Simulation summary

Crystal & Symmetry & Functional & Result \\
\hline
Sr2ZnBiAs & Cmc21 & r2SCAN+rVV10 & Zn–As nearest-neighbor distance 2.43 Å; Zn–Bi nearest-neighbor distance 2.70 Å; Sr–As nearest-neighbor distance 3.18 Å \\
ErSb2O4Cl & P4/mmm & r²SCAN & Sb–O nearest-neighbor distance 2.15 Å; Er–O nearest-neighbor distance 2.33 Å; Sb–Cl nearest-neighbor distance 3.30 Å \\
Ta4In & C2/m & r²SCAN & nearest-neighbour spacing d(Ta–Ta) 2.74 Å; nearest-neighbour spacing d(In–In) 2.89 Å \\
ZrTi5N6 & C2/m & r²SCAN & Ti–N nearest-neighbor distance 2.08 Å; Zr–N nearest-neighbor distance 2.20 Å \\
CaNi5Ge3 & P4/mbm & r²SCAN & Ni–Ge nearest-neighbor distance 2.34 Å; nearest-neighbour spacing d(Ni–Ni) 2.42 Å; Ca–Ni nearest-neighbor distance 3.10 Å \\
Zn5GaAl2 & Immm & r²SCAN & Zn–Al nearest-neighbor distance 2.63 Å; nearest-neighbour spacing d(Zn–Zn) 2.66 Å; Ga–Al nearest-neighbor distance 2.73 Å \\
Ca6Al7 & R-3m & r²SCAN & nearest-neighbour spacing d(Al–Al) 2.87 Å; nearest-neighbour spacing d(Ca–Ca) 3.18 Å \\
iridium triiodide (IrI3) & R-3 & r2SCAN+rVV10 & Ir–I nearest-neighbor distance 2.67 Å \\
La2Ru2GaSn & Cm & r²SCAN & La–Ru nearest-neighbor distance 2.53 Å; Ru–Ga nearest-neighbor distance 2.55 Å; Ru–Sn nearest-neighbor distance 2.67 Å \\
C3H7NO2S & P21/c & r2SCAN+rVV10 & H–N nearest-neighbor distance 1.04 Å; C–H nearest-neighbor distance 1.09 Å; C–O nearest-neighbor distance 1.25 Å; H–S nearest-neighbor distance 1.35 Å \\
Rb2Np3HfO12 & R-3m & r2SCAN+U & Np–O nearest-neighbor distance 1.98 Å; Hf–O nearest-neighbor distance 2.07 Å; Rb–O nearest-neighbor distance 3.36 Å \\
BaAuGa3 & Cmcm & r²SCAN & nearest-neighbour spacing d(Ga–Ga) 2.66 Å; Au–Ga nearest-neighbor distance 2.68 Å; Ba–Ga nearest-neighbor distance 3.41 Å \\
PtPb4 & P4/nbm & r²SCAN & Pt–Pb nearest-neighbor distance 2.92 Å \\
YPt2Ge3 & C2/m & r²SCAN & nearest-neighbour spacing d(Ge–Ge) 2.39 Å; Pt–Ge nearest-neighbor distance 2.49 Å; Y–Ge nearest-neighbor distance 2.95 Å \\
NiGa2Se4 & P1 & r²SCAN & Ni–Se nearest-neighbor distance 2.38 Å; Ga–Se nearest-neighbor distance 2.41 Å \\
PtHBr & Ama2 & r2SCAN+rVV10 & Pt–H nearest-neighbor distance 1.68 Å; Pt–Br nearest-neighbor distance 2.50 Å \\